Simulation summary

## SnO₂(110)/LuVO₄(100) interface
r²SCAN+rVV10 with HSE06 band edges results
hole barrier from the film into the substrate: 0.311 eV
electron barrier from the substrate into the film: -1.26 eV

## CaTiO₃(010)/Ba₃GeO(010) interface
r²SCAN+rVV10 with HSE06 band edges results
hole barrier from the film into the substrate: -3.60 eV
electron barrier from the substrate into the film: -0.256 eV